PBEsol ΔSCF on r²SCAN+rVV10 geometries predicts that a C atom (in CH3; bonded to 3 H, and to Si of the surface) of reacted GaMe3 (split into C2H6Ga (on O) and CH3 (on Si)) on dried a-SiO2 with strained, exposed Si atoms and 1.4 free OH groups per nm² (θ = 0.69 nm⁻²) (remark: not checked against measurements; one small patch, and a learned potential made the glass; the surface is metastable, as it has a lower form; other products may be lower) has a C 1s core-electron binding energy shift (ΔCEBE) from C attached to 3 H and one Ga in gaseous Me3Ga of 0.62 eV.
RPBE ΔSCF on r²SCAN+rVV10 geometries predicts that a C atom (bonded to 3 H and C; one of 3 alike) of intact adsorbed tBuNH2 on O-precovered Ru(0001) (0.25 ML, hcp sites, 2×2) (θ = 0.99 nm⁻²) (remark: not checked against measurements; the hole is probably overscreened in this small cell) has a core-level C 1s binding-energy shift (relative to C bonded to 3 H and C in gaseous tBuNH2, after adding the adsorbate-free surface's work function) of -0.63 eV.
r²SCAN ΔSCF on r²SCAN+rVV10 geometries predicts that a C atom (bonded to H, O and C) of intact adsorbed benzaldehyde on hydroxylated (-111) face of monoclinic-phase HfO2 bearing 2.3 terminal and 2.3 bridging OH groups per square nanometer (θ = 0.76 nm⁻²) (remark: not checked against measurements; less sure, as electrons probably drifted into a level that the hole pulls down) has a core-level C 1s binding-energy shift (relative to C bonded to H, O and C in gaseous benzaldehyde) of 0.03 eV and a final-state (screening) part of the C 1s shift (relative to C bonded to H, O and C in gaseous benzaldehyde) of -1.66 eV.
r²SCAN ΔSCF on r²SCAN+rVV10 geometries predicts that a C atom (in C2H5Ga; bonded to 3 H and C) of reacted GaEt3 (split into C2H5Ga (on Ir and O), C2H5 (on O) and C2H5 (on Ir)) on O-covered Ir(111) (0.25 ML, fcc sites, 2×2) (θ = 0.98 nm⁻²) (remark: not checked against measurements; other products may be lower) has a shift in carbon 1s binding energy from that of C bonded to 3 H and C in triethylgallium (TEG) vapor, once the pre-adsorption surface work function is added of -0.58 eV, an initial-state part of the C 1s shift (relative to C bonded to 3 H and C in gaseous GaEt3, after adding the adsorbate-free surface's work function) of 1.24 eV and a final-state (screening) part of the C 1s shift (relative to C bonded to 3 H and C in gaseous GaEt3, after adding the adsorbate-free surface's work function) of -1.82 eV.
r²SCAN ΔSCF on r²SCAN+rVV10 geometries predicts that a C atom (bonded to 3 H and C) of intact adsorbed BuOH on bare Cu(111) surface (θ = 1.14 nm⁻²) (remark: not checked against measurements; the hole is probably overscreened in this small cell) has a core-level C 1s binding-energy shift (relative to C bonded to 3 H and C in gaseous BuOH, after adding the adsorbate-free surface's work function) of -0.93 eV and a final-state (screening) part of the C 1s shift (relative to C bonded to 3 H and C in gaseous BuOH, after adding the adsorbate-free surface's work function) of -1.90 eV.
PBEsol ΔSCF on r²SCAN+rVV10 geometries predicts that a C atom (bonded to 3 H and C; one of 4 alike) of intact adsorbed SiH2(NEt2)2 on bare, unpassivated (0001) surface of the α polymorph of Al2O3 (θ = 0.73 nm⁻²) (remark: not checked against measurements; partly dissociated, with a bond stretched by over 18%) has a core-level C 1s binding-energy shift (relative to C bonded to 3 H and C in gaseous SiH2(NEt2)2) of -0.48 eV.
RPBE ΔSCF on r²SCAN+rVV10 geometries predicts that a C atom (bonded to H, 2 C and Co, and to Mo of the surface) of intact adsorbed CoCp2 on bare Mo(110) surface (θ = 0.89 nm⁻²) (remark: not checked against measurements; partly dissociated, with a bond stretched by over 18%) has a C 1s binding energy shift relative to C bonded to 4 H in gas-phase CH4, with the work function of the adsorbate-free surface added of -1.88 eV.
r²SCAN ΔSCF on r²SCAN+rVV10 geometries predicts that a C atom (bonded to 3 H and C; one of 2 alike) of intact adsorbed AlMe2(OiPr) on unpassivated silicon (100) in the p(2×2) tilted-dimer structure (θ = 0.85 nm⁻²) (remark: not checked against measurements; at best metastable, as a reacted form is lower) has a C 1s binding energy shift relative to C bonded to 3 H and C in gas-phase AlMe2(OiPr) of -0.51 eV, an initial-state part of the C 1s shift (relative to C bonded to 3 H and C in gaseous AlMe2(OiPr)) of 1.17 eV and a final-state (screening) part of the C 1s shift (relative to C bonded to 3 H and C in gaseous AlMe2(OiPr)) of -1.68 eV.